Computed values

graphite (carbon) (P6_3/mmc, hexagonal), +2.4% biaxial strain parallel to (0001), zero out-of-plane strain | GFN1-xTB (tight binding) | energy relative to the unstrained cell 43.02 meV/atom | mean in-plane stress, positive in tension 31.64 GPa